* Sc4Zr3N8 (R-3m): DFT (r2SCAN) shear modulus 152 GPa, Young's modulus 367 GPa
* cubic K2SiF6 (Fm-3m): DFT (r2SCAN) net moment 0.00 μB per atom
* BaSrC3 (P-1): DFT (r2SCAN) density 4.57 g/cm³, cohesive energy 5.46 eV/atom
* ErY16Ni15O55F (R3m): r²SCAN+U energy of formation -2.30 eV per atom
* Ga2Te3 (I-42d): r²SCAN+rVV10 density 5.62 g/cm³, energy above competing phases 14 meV/atom, cohesive energy 3.08 eV/atom [measured: Ga2Te3 (F-43m): cohesive energy = 3.04 eV per atom (heats of formation); Ga2Te3 (sphalerite, F-43m): density = 5.75 g/cm³]
* Bi24Cu7MnO48 (C2): r²SCAN+U energy of formation -1.19 eV per atom
* CaHf4O9 (P-1), (111) surface: DFT (r2SCAN) surface energy 1.21 J/m²
* BiZnO3 (R3): hybrid DFT (HSE06) volume 12.8 Å³ per atom
* Lu3Mg2Ga2TaO12 (I41/a): DFT (r2SCAN) density 7.61 g/cm³, cohesive energy 6.31 eV/atom
* PtCu2Ag5 (P4/mmm), (100) surface: DFT (r2SCAN) surface energy 1.22 J/m²
* HfZrSe4 (P-3m1): r²SCAN+rVV10 volume 25.4 Å³ per atom
* CsCo20As6 (P-3m1): DFT (r2SCAN) net moment 1.29 μB per atom
* SrLaCuSe3 (Pnma): r²SCAN+rVV10 net moment 0.00 μB per atom
* NiSnF4 (P-1): r²SCAN+U bulk modulus 38 GPa
* GeTe3O8 (Ia-3): hybrid DFT (HSE06) net moment 0.00 μB per atom
* RbPt2RhSe6 (P-31m): r²SCAN+rVV10 volume 28.6 Å³ per atom
* Li2CdGeO4 (I-42m): HSEsol net moment 0.00 μB per atom
* TiGeF6 (P1), (01-1) surface: DFT (r2SCAN) surface energy 0.17 J/m²
* Ti7Ga2Sn2B8 (Pmn21): DFT (r2SCAN) computed band gap 0.00 eV
* TiSi (P213): DFT (r2SCAN) density 4.14 g/cm³, energy above competing phases 323 meV/atom, cohesive energy 5.15 eV/atom, states at Fermi level 0.90 per eV per atom [measured: TiSi (yeite, FeB type, Pnma): density = 4.24 g/cm³ (single crystal, calculated from EBSD cell and empirical formula)]
* Cs2InGaF6 (Fm-3m): DFT (r2SCAN) mean surface energy of the equilibrium shape 0.16 J/m², share of the equilibrium shape on its main form of face 100 %, flatness of the equilibrium shape 1, elongation of the equilibrium shape 1
* Sc3Zr3In2 (R-3m): DFT (r2SCAN) volume 22.6 Å³ per atom
* Ca2Bi2O7 (Fd-3m), (111) surface: DFT (r2SCAN) surface energy 0.92 J/m²
* NiGa16Sn7O40 (Pmm2): r²SCANh volume 11.5 Å³ per atom
* CaGeSCl (P-3m1): DFT (r2SCAN) net moment 0.00 μB per atom
* NaPd7O12 (P2/m), (001) surface, slab: large: RPBE adsorption energy of OH by RPBE 0.66 eV, adsorption energy of OOH by RPBE 3.68 eV, adsorption energy of OH less that of OOH by RPBE -3.01 eV
* Co2AsP3 (P21), (100) surface, spin-unpolarized: DFT (r2SCAN) surface energy 1.21 J/m²
* SnGe7Si2 (P21): DFT (r2SCAN) density 4.89 g/cm³, energy above competing phases 37 meV/atom, cohesive energy 3.93 eV/atom
* Mg5S6 (R-3m), (10-17) surface: DFT (r2SCAN) surface energy 0.57 J/m²
* Rb5AgP2 (R-3m): DFT (r2SCAN) shear modulus 7 GPa, Young's modulus 19 GPa
* BiAsO4 (P21/c): DFT (r2SCAN) energy of formation -1.42 eV per atom [measured: BiAsO4 (phase not stated): formation enthalpy = -795.21 kJ/mol, or -1.3736 eV/atom (298.15 K)]
* ScPt7 (Fm-3m), neutral platinum-site vacancy (V_Pt): r²SCAN with the RPA's correction energy of a vacancy of Pt with the RPA's correction 1.48 eV